Formula & Functional & Minimum bond length from adsorbed-species carbon to surface aluminum [Å] & Minimum bond length from adsorbed-species carbon to surface copper [Å] & Longest intra-adsorbate C-C bond length [Å] & Intra-adsorbate C–H bond length [Å] \\
\hline
CH3C(C)CH on Al/Cu-terminated θ-CuAl2(101) & rev-vdW-DF2 & 1.97 & 2.16 & 1.51 & 1.10 \\